According to r2SCAN+rVV10, tetragonal BaZrN₂ (I-42d, No. 122) has a harmonic mean of the directional hole effective masses of 0.886 m0. According to DFT (r2SCAN), cubic CoPtSi (F-43m, No. 216) (on the lattice of IrPtSi) has a net spin moment of 0.13 μ_B/atom. According to DFT (PBEsol), tetragonal GaAl₃N₄ (P-4m2, No. 115) (-3.6% biaxial strain in the (001) plane) has a strain energy per atom of 25.75 meV atom⁻¹ and an avg. in-plane stress (+ = tension) of -11.22 GPa. At the PET-OMat-S (machine-learned potential) level, tetragonal CdSn₃Te₄ (P4/mmm, No. 123) (remark: without LO-TO splitting) shows a highest-frequency Γ mode without LO–TO splitting of 108 cm-1. At the HISS level, trigonal TlGa₃Al₂Sb₆ (P3m1, No. 156) shows an average electron effective mass of 0.11 m0. According to HISS, Au2InSn7 (P1) (remark: doubtful) has a mixing enthalpy with respect to Ccce AuSn₄ and Ccce AuIn₄ of -7.916 meV atom⁻¹. According to DFT (PBEsol), Ta2InAl (I-4m2) has a mean atomic volume of 17.8 A^3/atom. At the HSEsol level, orthorhombic BaCd₂S₃ (Immm, No. 71) shows an average electron effective mass of 0.17 m0. At the revTPSS level, rhombohedral Sn₂Pb₃Si₃ (R3m, No. 160) (remark: doubtful: it includes the strain energy of another functional's geometry) shows a formation energy of 0.28 eV/atom. At the MACE-MPA-0 (machine-learned potential) level, rhombohedral Nb₂Cr₃Co (R-3m, No. 166) (remark: without LO-TO splitting) shows a highest-frequency Γ mode without LO–TO splitting of 238 cm-1. At the BLYP level, tetragonal CoPt₄ (I4/m, No. 87) shows a D(E) averaged from about 0.2 eV below to about 0.2 eV above EF of 1.383 states/eV per atom, a spin polarisation near the Fermi level of -22.31 % and a largest local magnetic moment (spin contribution) of 1.969 μ_B. At the DFT (r2SCAN) level, cubic Ir₄N (Pm-3m, No. 221) (on the lattice of Co4N) shows an average nearest-neighbor distance ⟨dNN⟩ of 2.006 Å and a mean first-shell distance at the Ir site of 2.364 Å. According to r2SCAN+D3(BJ), GaAlSb2 (I-42d) (remark: doubtful: it includes the strain energy of another functional's geometry) has a total energy with respect to the P-4m2 structure of -3.03 meV atom⁻¹. At the DFT (r2SCAN) level, HfNi3 (Pm-3m) (on the lattice of HfIr3) shows a net spin moment of 0.00 μ_B/atom. At the DFT (PBEsol) level, tetragonal Hf₃TiRh₂ (P4mm, No. 99) shows a formation energy of -0.59 eV/atom. At the HSE12 level, cubic ScPtRhIn (F-43m, No. 216) shows a theoretical band gap of 0.00 eV.